Simulation summary

Formula & Case & Theory & Remark & Desorption energy E$_{des}$ of the volatile product [eV] \\
\hline
α-quartz SiO$_{2}$(0001) with a silanol number of 9.7 OH/nm² (all geminal) & etch step (*O)SiF3 + PF3(g) → *OPF2 + SiF4(g) (PF3 breaking the last Si-O back bond; once the site has reacted with 1 HF), in-plane cell area of 1.44 nm² & rev-vdW-DF2//r2SCAN+rVV10 & not checked against measurements; a better way to the gas may need less & 0.24 \\